DFT results

MoSeTe in R3m, rhombohedral | r²SCAN+D3(BJ)-ATM | C13: 13.07 GPa | C33: 39.38 GPa | C44: 14.87 GPa | Poisson's ratio from the Hill-averaged bulk and shear moduli: 0.218
MgZn2S2Se in P3m1 | DFT (PBEsol) | C13: 41.63 GPa | C33: 117.2 GPa | C44: 18.58 GPa | Poisson's ratio from the Hill-averaged bulk and shear moduli: 0.336 | speed of sound (longitudinal, polycrystalline): 5.055 km s⁻¹ | transverse sound velocity v_t of the polycrystalline aggregate: 2.512 km s⁻¹
ZrGeO4 in P-42_1m, tetragonal | DFT (PBEsol) | C13: 153.5 GPa | C33: 454.6 GPa | C44: 107.4 GPa | Poisson's ratio from the Hill-averaged bulk and shear moduli: 0.284 | speed of sound (longitudinal, polycrystalline): 7.891 km s⁻¹ | transverse sound velocity v_t of the polycrystalline aggregate: 4.333 km s⁻¹
CdGa2O4 in I-4 | DFT (r2SCAN) | C13: 74.24 GPa | C33: 80.91 GPa | C44: 42.00 GPa | Poisson's ratio from the Hill-averaged bulk and shear moduli: 0.353 | speed of sound (longitudinal, polycrystalline): 4.808 km s⁻¹ | transverse sound velocity v_t of the polycrystalline aggregate: 2.294 km s⁻¹
ZnSiN2 in R3m, rhombohedral | PBE+D3(BJ) | C13: 90.08 GPa | C33: 364.8 GPa | C44: 79.25 GPa | Poisson's ratio from the Hill-averaged bulk and shear moduli: 0.275 | speed of sound (longitudinal, polycrystalline): 7.941 km s⁻¹ | transverse sound velocity v_t of the polycrystalline aggregate: 4.422 km s⁻¹
InScZnO4 in R3m, rhombohedral | DFT (LDA) | C13: 105.8 GPa | C33: 243.4 GPa | C44: 53.68 GPa | Poisson's ratio from the Hill-averaged bulk and shear moduli: 0.351 | speed of sound (longitudinal, polycrystalline): 6.608 km s⁻¹ | transverse sound velocity v_t of the polycrystalline aggregate: 3.168 km s⁻¹
LaGa2 in P6/mmm, on the lattice of YGa2 | PW91 | C13: 83.23 GPa | C33: 125.5 GPa | C44: 80.84 GPa | Poisson's ratio from the Hill-averaged bulk and shear moduli: 0.254 | speed of sound (longitudinal, polycrystalline): 5.226 km s⁻¹ | transverse sound velocity v_t of the polycrystalline aggregate: 3.002 km s⁻¹
NbRu2Co in P4/mmm, tetragonal | DFT (PBE) | C13: 212.6 GPa | C33: 349.1 GPa | C44: 170.0 GPa | Poisson's ratio from the Hill-averaged bulk and shear moduli: 0.297 | speed of sound (longitudinal, polycrystalline): 6.282 km s⁻¹ | transverse sound velocity v_t of the polycrystalline aggregate: 3.374 km s⁻¹
LiInTe2 in P-4m2, tetragonal | DFT (PBE) | C13: 18.88 GPa | C33: 31.53 GPa | C44: 12.63 GPa
lonsdaleite (C) in P63/mmc | DFT (PBEsol) | C13: 18.19 GPa | C33: 1334 GPa | C44: 463.1 GPa | Poisson's ratio from the Hill-averaged bulk and shear moduli: 0.075 | Vickers hardness H_V from an empirical formula: 80.54 GPa | speed of sound (longitudinal, polycrystalline): 18.10 km s⁻¹; vs experiment: C (cubic, Fd-3m): longitudinal speed of sound = 18.2 km/s; C (diamond, Fd-3m): Poisson's ratio = 0.069 (polycrystal, CVD), Knoop hardness = 7000 kgf/mm², or 68.65 GPa (natural)
PbHgTe2 in R-3m, rhombohedral | DFT (LDA) | C13: 52.17 GPa | C33: 80.53 GPa | C44: 27.99 GPa | Poisson's ratio from the Hill-averaged bulk and shear moduli: 0.354 | speed of sound (longitudinal, polycrystalline): 3.083 km s⁻¹ | transverse sound velocity v_t of the polycrystalline aggregate: 1.467 km s⁻¹
ZrTe2 in P-3m1 | PBE+D3(BJ) | C13: 16.35 GPa | C33: 62.03 GPa | C44: 24.82 GPa | directionally averaged bare plasma frequency: 3.157 eV | bare in-plane plasma frequency ω_p,ab: 3.550 eV | intraband plasma energy for polarisation parallel to the c axis: 2.166 eV
MgCdZn2S4 in P3m1 | DFT (PBE) | C13: 39.62 GPa | C33: 112.7 GPa | C44: 19.02 GPa | Poisson's ratio from the Hill-averaged bulk and shear moduli: 0.331 | speed of sound (longitudinal, polycrystalline): 4.979 km s⁻¹ | transverse sound velocity v_t of the polycrystalline aggregate: 2.503 km s⁻¹
SrFI in P6_3/mmc, hexagonal | revPBE | C13: 13.17 GPa | C33: 48.84 GPa | C44: 14.78 GPa | Poisson's ratio from the Hill-averaged bulk and shear moduli: 0.267 | speed of sound (longitudinal, polycrystalline): 3.526 km s⁻¹ | transverse sound velocity v_t of the polycrystalline aggregate: 1.987 km s⁻¹
Mg2SnSiN4 in I-4, tetragonal | DFT (LDA) | C13: 139.4 GPa | C33: 198.3 GPa | C44: 128.8 GPa
ordered In0.5Ga0.5S in P-6m2, hexagonal | PBE+D3(BJ) | C13: 12.17 GPa | C33: 40.15 GPa | C44: 9.82 GPa